Computed values

formula & system & method & remark & initial-state In 1s binding-energy shift (relative to its element's mean in the defect-free film) [eV] & initial-state In 1s binding-energy shift (relative to the same atom without the defect) [eV] \\
\hline
a-InGaZnO (In:Ga:Zn = 3:1:1) & In atom (bonded to 5 O; to 6 O without the defect; 2.64 Å from the defect) at an O vacancy (charge +2; the missing O was bonded to 3 In; nearest metals In at 2.6 Å, In at 2.6 Å, In at 2.7 Å, In at 3.1 Å and In at 3.5 Å) & DFT (r2SCAN) & not checked against measurements; a learned potential made the glass; without the cell's charged background, about 0.2 eV higher per unit of positive charge; with the core hole its sign may differ & 0.29 & 0.28 \\